First-principles data

- Au5 Sb1 Sn4 (R-3m): r2SCAN real part ε1 of the complex permittivity for 633 nm light -29, imaginary part of the dielectric constant at a wavelength of 633 nm 20
- Ba3 Rh1 Zn2 (Pnma): r2SCAN Ba 5d PDOS at EF (states/eV/Ba atom) 0.91, Rh 4d PDOS at EF (states/eV/Rh atom) 0.44, Zn 3d PDOS at EF (states/eV/Zn atom) 0.008
- AgTa4Te8 (R-3m): r2SCAN+rVV10 worst-axis resistivity scaling figure of merit ρ0 × λ 70.0 ×10⁻¹⁶ Ω m²
- Ir1 Rh2 Ru1 Se8 (P2/m): r2SCAN n(Rh 4d) per atom summed over filled states 8.1, barycentre of the filled part of the Rh 4d band referenced to the Fermi energy -3.40 eV, n(Ru 4d) per atom summed over filled states 7.1, barycentre of the filled part of the Ru 4d band referenced to the Fermi energy -2.96 eV, n(Ir 5d) per atom summed over filled states 7.7, barycentre of the filled part of the Ir 5d band referenced to the Fermi energy -3.84 eV
- Au1 B1 Nb1 (Cmcm): r2SCAN reflectivity (450 nm) 45 %, reflectivity (550 nm) 51 %, reflectivity (633 nm) 52 %, reflectivity (650 nm) 53 %
- Rh1 Si3 Sm1 (I4mm): r2SCAN n(Sm 5d) per atom summed over filled states 2.3, barycentre of the filled part of the Sm 5d band referenced to the Fermi energy -3.33 eV, n(Rh 4d) per atom summed over filled states 8.4, barycentre of the filled part of the Rh 4d band referenced to the Fermi energy -3.79 eV, n(Si 3p) per atom summed over filled states 2.7, barycentre of the filled part of the Si 3p band referenced to the Fermi energy -4.17 eV
- Ag1 Fe1 Pd2 (R-3m): r2SCAN ΔEf -0.08 eV/atom
- Bi1 Te1 Y1 (I4/mmm): r2SCAN+rVV10 (remark: metallic, and in good metals electrons carry most of the heat) ratio of bulk modulus to shear modulus 1.83, longitudinal speed of sound 3.69 km/s, shear-wave speed cs 2.08 km/s, mean sound velocity vm 2.31 km/s, TD 222 K, κL,min 0.46 W/(m·K)
- Rh2 Sn1 Y1 (P63/mmc): r2SCAN bare Drude plasma energy 4.08 eV, smallest eigenvalue of the unscreened plasma frequency tensor 3.31 eV, lowest volume plasmon energy Ep 13.11 eV, −ε′/ε″ (633 nm) 0.35, solar absorptance of an opaque sample 40 %, luminous transmittance T_lum for a 10 nm thin film 28 %
- Cs1 S2 Sm1 (P63/mmc): r2SCAN+rVV10 distance between the nearest samarium and sulfur atoms 2.82 Å, distance between the nearest cesium and sulfur atoms 3.47 Å
- Dy1 Ir2 Si2 (P4/nmm): r2SCAN real part ε1 of the complex permittivity for 633 nm light -1.0, imaginary part of the dielectric constant at a wavelength of 633 nm 17
- Ba6 N1 Pd1 (C2/m): r2SCAN+rVV10 worst-axis resistivity scaling figure of merit ρ0 × λ 74.4 ×10⁻¹⁶ Ω m², degree of spin polarization of the current 32 %
- Ca1 O6 Rh1 Te1 (P-31c): HSE06 magnitude of the largest Rh magnetic moment within atomic spheres 0.55 μB, magnitude of the largest O magnetic moment within atomic spheres 0.13 μB
- Cu1 Fe3 Pt12 (P4/mmm): r2SCAN local magnetic moment on Cu -0.04 μB
- Al1 In1 Sr2 Te5 (Cmc21): HSE06 calculated minimum direct band gap 1.41 eV, calculated E_gap with SO coupling 1.05 eV, calculated smallest direct gap including spin–orbit coupling (SOC) 1.21 eV
- Cr1 S8 Ta4 (P63/mmc): r2SCAN n(Cr 3d) per atom summed over filled states 4.8, barycentre of the filled part of the Cr 3d band referenced to the Fermi energy -3.04 eV, n(Ta 5d) per atom summed over filled states 4.0, n(S 3p) per atom summed over filled states 4.5, barycentre of the filled part of the S 3p band referenced to the Fermi energy -4.13 eV